Computed values

compound; symmetry; system; theory; remark; result; measured
PbTi₂SnO₆; P4/mmm, #123; at a pressure of 3 GPa; GGA-PBE; -; calculated band gap 1.26 eV; -
Ga₃NO₃; R3̄m, #166; -1% axial strain in the [112̄0] direction; GGA-PBE; -; volume 10.7 Å^3/atom; -
Ba₃GeSe₄; Pm3̄m, #221; -; revPBE; -; heat of formation -1.42 eV atom⁻¹; -
BiSbGa₂Te₆; -; ultrathin sheet; HSE06@PBE; doubtful; ionization potential 5.24 eV; -
Ni4TiSnO8; F-43m; -; MACE-MPA-0 (machine-learned potential); "not the ground state; without LO-TO splitting"; ω_max(Γ) 649 1/cm; -
Ta₂Ga; P6₃/mmc, #194; -; LAK; -; electronic DOS in a window of about ±0.2 eV centered on the Fermi energy 0.636 states/eV per atom; -
Au2ZnSnSe4; Ama2; -; PET-OMAD-S (machine-learned potential); -; "highest Γ-point phonon frequency of the simulation cell 228.9 1/cm; total-energy difference E − E(ordered I4̄) 44.48 meV atom⁻¹"; -
Bi₃SbTe₆; R3̄m, #166; -; GFN1-xTB (tight binding); -; total-energy difference E − E(ordered Pm) -2.494 meV atom⁻¹; -
InNbCGe; R3m; -; GGA-PBE; -; "density ρ 6.186 g/cm³; mean NN distance 2.309 Å; unit-cell parameter a 3.275 Å; unit cell dimension c 25.34 Å; average In-site bond length (first coordination sphere) 2.458 Å"; -
LaPd₂P₂; I4/mmm, #139; -; GGA-PBE; -; "density ρ 7.724 g/cm³; mean NN distance 2.552 Å; unit-cell parameter a 4.218 Å; unit cell dimension c 9.999 Å; mean distance between the palladium site and the 4 closest atoms 2.511 Å"; a = 4.188, c = 9.857 Å (ThCr2Si2 type, X-ray powder diffraction)
LiAsZr₂O₆; P4/mmm, #123; -; mBJ; doubtful; mh* (harmonic average over directions) 2.141 m0; -
LiMgF3; Pm-3m; -; GGA-PBE; -; "lowest Γ-point phonon frequency excluding acoustic modes (imaginary reported as negative) -233.2 1/cm; relative permittivity εr (electronic contribution, averaged over directions) 2.414; mean long-wavelength refractive index 1.554; signed birefringence (nε − nω) 0.000"; -